Simulation summary

We ran DFT (r2SCAN) on Cu2BeSnTe4 in I-4 and found that its net magnetic moment μ is 0.00 μB/atom.
We ran r2SCAN+rVV10 on pašavaite (Pd3Pb2Te2) and found that its net magnetic moment μ is 0.00 μB/atom.
We ran r2SCAN+U on UMoO5 in Pcca and found that its net magnetic moment μ is 0.00 μB/atom.
We ran DFT (r2SCAN) on Y2Pt2In in P4/mbm and found that its net magnetic moment μ is 0.00 μB/atom.